DFT results

* Ta2WMn(110) (space group No. 123), 6.6 Å film: r²SCAN density of states within about 0.2 eV of the Fermi energy 0.925 states/eV per atom, spin polarisation in the vicinity of the Fermi level -27.72 %, largest atomic spin magnetic moment 3.349 μB
* CaAlSi (space group I41md): r2SCAN+D3(BJ) density of states within about 0.2 eV of the Fermi energy 0.326 states/eV per atom
* AuAg3(001) (space group No. 63), 9.4 Å film: r²SCAN density of states within about 0.2 eV of the Fermi energy 0.241 states/eV per atom
* SrPt4Ga2(001) (space group No. 136), 8.0 Å film: GGA-PBEsol (remark: doubtful) density of states within about 0.2 eV of the Fermi energy 0.399 states/eV per atom
* ScPtAgIn, (110)-oriented film, about 12 Å thick, with Li for the outermost Ag: MS0 density of states within about 0.2 eV of the Fermi energy 0.497 states/eV per atom
* L12 VRh3(311), 6.8 Å film: r²SCAN density of states within about 0.2 eV of the Fermi energy 1.061 states/eV per atom
* Sc2AsS (space group R-3m), (11-20) surface, 9.3 Å film: MS1 density of states within about 0.2 eV of the Fermi energy 0.481 states/eV per atom
* Y4CN(110) (space group No. 74), 10.0 Å film: HSE density of states within about 0.2 eV of the Fermi energy 0.538 states/eV per atom
* SrZn2, (10-11)-oriented film, about 14 Å thick, with Ba for the outermost Sr: HSE density of states within about 0.2 eV of the Fermi energy 0.810 states/eV per atom
* Ir3Cu4Al3 (space group P2/m): vdW-DF-C09 density of states within about 0.2 eV of the Fermi energy 0.474 states/eV per atom
* NbMo2Se6 (space group No. 8), nanosheet, 2 layers: rev-vdW-DF2 density of states within about 0.2 eV of the Fermi energy 0.485 states/eV per atom
* InGaAsSb(110) (space group No. 99), 10.8 Å film: TM density of states within about 0.2 eV of the Fermi energy 0.280 states/eV per atom
* Hf4O, (010)-oriented film, about 14 Å thick, with Zr for the outermost Hf: HSE density of states within about 0.2 eV of the Fermi energy 0.518 states/eV per atom
* LaBi2Sb2 (space group Cmcm), (010) surface, 13.7 Å film: DFT-LDA density of states within about 0.2 eV of the Fermi energy 0.691 states/eV per atom
* AgCuGa4(101) (space group No. 123), 3.4 Å film: r2SCAN+rVV10 (remark: doubtful) density of states within about 0.2 eV of the Fermi energy 0.429 states/eV per atom
* Au8Ge(110) (space group No. 139), 6.2 Å film: DFT-LDA (remark: doubtful) density of states within about 0.2 eV of the Fermi energy 0.383 states/eV per atom
* SrAu2Ga2Sn, (11-20) film, about 9 Å thick, with Cu for the outermost Au: r²SCAN (remark: doubtful) density of states within about 0.2 eV of the Fermi energy 0.380 states/eV per atom
* Ru2CuAl3(001) (space group No. 51), 12.6 Å film: DFT-LDA density of states within about 0.2 eV of the Fermi energy 0.625 states/eV per atom
* NiAuAgIn2(11-20) (space group No. 156), 4.4 Å film: GGA-PBEsol (remark: doubtful) density of states within about 0.2 eV of the Fermi energy 0.550 states/eV per atom
* Sc2InS (space group R3m), (11-20) surface, 3.5 Å film: r²SCAN density of states within about 0.2 eV of the Fermi energy 1.103 states/eV per atom
* Hf2PdSi2 (space group Immm), (100) surface, 5.7 Å film: GGA-PBEsol density of states within about 0.2 eV of the Fermi energy 0.649 states/eV per atom
* ordered In0.5Ga0.5As(11-20) (space group No. 166), 3.9 Å film: HSE (remark: doubtful) density of states within about 0.2 eV of the Fermi energy 0.149 states/eV per atom
* BaYPt2(110) (space group No. 123), 5.0 Å film: MS-PBEl (remark: doubtful) density of states within about 0.2 eV of the Fermi energy 0.493 states/eV per atom
* ScHfZn2(110) (space group No. 225), 4.6 Å film: GGA-PBEsol density of states within about 0.2 eV of the Fermi energy 1.517 states/eV per atom